compound & case & functional & remark & result \\
\hline
monolayer MoTe$_{2}$ with an adsorbed Mn_4 cluster & best structure from the search, no reaction with the substrate & r2SCAN+rVV10 & this method missed its lab check; an atom lies within the surface; includes the cost of raising sunken adatoms to the surface; rests on an intact structure that is metastable against reacting with the surface & binding energy per atom against isolated adatoms (positive if bound) -0.83 eV; energy to detach one atom as an isolated adatom -0.32 eV \\
cluster of 3 Rh atoms on Mo(110) precovered with 0.5 ML of O at threefold sites in a (2×1) pattern & lowest-energy structure found, surface reactions included & DFT (PBEsol) & the same calculation in r2SCAN+rVV10 missed its lab check; may include a change of the surface itself; it reacts with the surface, and a lower structure may well be missing & binding energy per atom against isolated adatoms (positive if bound) 0.38 eV \\
a 6-atom Rh cluster on α-cristobalite SiO2(101) with 4.9 NH2 per nm² & lowest form found, unreacted with the surface & r2SCAN+rVV10 & this method missed its lab check; may include a change of the surface itself; the surface is metastable, as it has a lower form & binding energy per atom against isolated adatoms (positive if bound) 1.08 eV; energy to detach one atom as an isolated adatom 1.85 eV; energy per atom relative to the bulk metal 2.48 eV; binding energy per atom against free atoms (positive if bound) 3.31 eV \\
3-atom antimony nucleus on the clean TaC(100) surface & best structure from the search, no reaction with the substrate & r2SCAN+rVV10 & this method missed its lab check & binding energy per atom against isolated adatoms (positive if bound) -0.30 eV; energy to detach one atom as an isolated adatom 0.20 eV; binding energy per atom against free atoms (positive if bound) 3.07 eV \\
cluster of 6 tungsten atoms on the bare La$_{2}$O$_{3}$(0001) surface, hexagonal polymorph & best structure from the search, no reaction with the substrate & HSE06+D3(BJ)//r2SCAN+rVV10 & the same calculation in r2SCAN+rVV10 missed its lab check; rests on an intact structure that is metastable against reacting with the surface & binding energy per atom against isolated adatoms (positive if bound) 3.03 eV; binding energy per atom against free atoms (positive if bound) 5.24 eV; energy to split into adsorbed clusters of 4 and 2 atoms 4.68 eV \\
4-atom zinc cluster supported on monolayer PtSe$_{2}$ in the 1T phase & best structure from the search, no reaction with the substrate & rev-vdW-DF2 & the same calculation in r2SCAN+rVV10 missed its lab check; the flat form isn't level & binding energy per atom against isolated adatoms (positive if bound) 0.17 eV; energy to detach one atom as an isolated adatom 0.33 eV; energy per atom relative to the bulk metal 0.74 eV; binding energy per atom against free atoms (positive if bound) 0.36 eV; energy to split into adsorbed clusters of 2 and 2 atoms 0.38 eV \\
5-atom titanium nucleus on the clean RuAl(110) surface & best structure from the search, no reaction with the substrate & r2SCAN+rVV10 & this method missed its lab check; the program warned about an electronic state; the slab's magnetism may be an artefact & binding energy per atom against isolated adatoms (positive if bound) -0.22 eV; energy to detach one atom as an isolated adatom -0.06 eV; energy per atom relative to the bulk metal -0.51 eV; binding energy per atom against free atoms (positive if bound) 5.38 eV; energy to split into adsorbed clusters of 3 and 2 atoms -0.31 eV \\
a 5-atom Al cluster on bare TiC(100) & lowest form found, unreacted with the surface & RPBE & the same calculation in r2SCAN+rVV10 missed its lab check; a larger cell may hold a lower, longer shape & binding energy per atom against isolated adatoms (positive if bound) 0.76 eV; energy to detach one atom as an isolated adatom 0.68 eV; energy per atom relative to the bulk metal 0.14 eV; binding energy per atom against free atoms (positive if bound) 3.02 eV; energy to split into adsorbed clusters of 3 and 2 atoms 2.20 eV \\
Pt cluster with 6 atoms on Rh(111) & best structure from the search, no reaction with the substrate & RPBE & the same calculation in r2SCAN+rVV10 missed its lab check; a larger cell may hold a lower, longer shape & binding energy per atom against isolated adatoms (positive if bound) 0.50 eV; energy to detach one atom as an isolated adatom 1.00 eV; energy per atom relative to the bulk metal 0.28 eV; binding energy per atom against free atoms (positive if bound) 4.55 eV; energy to split into adsorbed clusters of 4 and 2 atoms 1.40 eV; energy to split into adsorbed clusters of 3 and 3 atoms 0.95 eV \\
a 5-atom Zn cluster on monolayer WS2 & lowest form found, unreacted with the surface & DFT (PBEsol) & the same calculation in r2SCAN+rVV10 missed its lab check; a larger cell may hold a lower, longer shape & binding energy per atom against isolated adatoms (positive if bound) 0.36 eV; energy to detach one atom as an isolated adatom 0.42 eV; energy per atom relative to the bulk metal 1.10 eV; binding energy per atom against free atoms (positive if bound) 0.48 eV; energy to split into adsorbed clusters of 3 and 2 atoms 0.70 eV \\
Re cluster with 5 atoms on Cu(100) & best structure from the search, no reaction with the substrate & r2SCAN+rVV10 & this method missed its lab check & binding energy per atom against isolated adatoms (positive if bound) 2.18 eV; energy to detach one atom as an isolated adatom 2.13 eV; energy per atom relative to the bulk metal 2.21 eV; binding energy per atom against free atoms (positive if bound) 5.75 eV; energy to split into adsorbed clusters of 3 and 2 atoms 3.82 eV \\
cluster of 2 Pd atoms on W(110) precovered with 0.5 ML of O at threefold sites in a (2×1) pattern & best structure from the search, no reaction with the substrate & RPBE & the same calculation in r2SCAN+rVV10 missed its lab check & binding energy per atom against isolated adatoms (positive if bound) 0.04 eV; energy to detach one atom as an isolated adatom 0.08 eV; binding energy per atom against free atoms (positive if bound) 3.11 eV \\
supported Sn_4 cluster on the θ-TaN(0001) surface with a complete NH layer in the next N positions & best structure from the search, no reaction with the substrate & r2SCAN+rVV10 & this method missed its lab check; the program warned about an electronic state; the slab's magnetism may be an artefact; an idealized termination & binding energy per atom against isolated adatoms (positive if bound) -0.26 eV; energy to detach one atom as an isolated adatom 0.59 eV; binding energy per atom against free atoms (positive if bound) 2.58 eV; energy to split into adsorbed clusters of 2 and 2 atoms 0.98 eV \\
Pd cluster with 3 atoms on Pt(111) & best structure from the search, no reaction with the substrate & RPBE & the same calculation in r2SCAN+rVV10 missed its lab check & binding energy per atom against isolated adatoms (positive if bound) 0.09 eV; energy to detach one atom as an isolated adatom 0.19 eV; binding energy per atom against free atoms (positive if bound) 2.77 eV \\
4-atom W cluster adsorbed on Si(111) whose top Si atoms each carry one CH$_{3}$ & best structure from the search, no reaction with the substrate & HSE06+D3(BJ)//r2SCAN+rVV10 & the same calculation in r2SCAN+rVV10 missed its lab check; the intact adatom is only metastable; rests on an intact structure that is metastable against reacting with the surface & binding energy per atom against isolated adatoms (positive if bound) 2.98 eV \\
2-atom Re cluster on the clean TiSi$_{2}$ (C54) (001) surface & best structure from the search, no reaction with the substrate & r2SCAN+rVV10 & this method missed its lab check; rests on an intact structure that is metastable against reacting with the surface; the thin slab distorts; the surface is metastable, as it has a lower form & binding energy per atom against isolated adatoms (positive if bound) 0.36 eV; energy to detach one atom as an isolated adatom 0.72 eV; energy per atom relative to the bulk metal 1.99 eV; binding energy per atom against free atoms (positive if bound) 5.97 eV \\
a 5-atom Re cluster on bare β-Si3N4(0001) & lowest form found, unreacted with the surface & DFT (PBEsol) & the same calculation in r2SCAN+rVV10 missed its lab check; the surface is metastable, as it has a lower form; the flat form isn't level & binding energy per atom against isolated adatoms (positive if bound) 0.57 eV; energy per atom relative to the bulk metal 1.88 eV; binding energy per atom against free atoms (positive if bound) 6.91 eV \\
6-atom iron nucleus on the clean GaN(10$\bar{1}$0) surface & best structure from the search, no reaction with the substrate & r2SCAN+rVV10 & this method missed its lab check; the intact adatom is only metastable; a larger cell may hold a lower, longer shape; the flat form isn't level & binding energy per atom against isolated adatoms (positive if bound) 0.70 eV; energy to detach one atom as an isolated adatom 0.67 eV \\
Mg_2 on the Ru(0001) surface with θ_H = 1 ML in fcc hollows & best structure from the search, no reaction with the substrate & DFT (PBEsol) & the same calculation in r2SCAN+rVV10 missed its lab check & binding energy per atom against isolated adatoms (positive if bound) 0.07 eV; energy to detach one atom as an isolated adatom 0.14 eV; energy per atom relative to the bulk metal 0.11 eV; binding energy per atom against free atoms (positive if bound) 1.60 eV \\
a 5-atom Co cluster on bare wurtzite ZnO(10-10) & lowest form found, unreacted with the surface & r2SCAN+rVV10 & this method missed its lab check; rests on an intact structure that is metastable against reacting with the surface & binding energy per atom against isolated adatoms (positive if bound) 0.79 eV; energy to detach one atom as an isolated adatom 1.16 eV; binding energy per atom against free atoms (positive if bound) 3.27 eV; energy to split into adsorbed clusters of 3 and 2 atoms 1.32 eV \\
Mg_2 on monolayer h-BN & best structure from the search, no reaction with the substrate & r2SCAN+rVV10 & this method missed its lab check & binding energy per atom against isolated adatoms (positive if bound) 0.07 eV; energy to detach one atom as an isolated adatom 0.14 eV; energy per atom relative to the bulk metal 1.61 eV; binding energy per atom against free atoms (positive if bound) 0.21 eV \\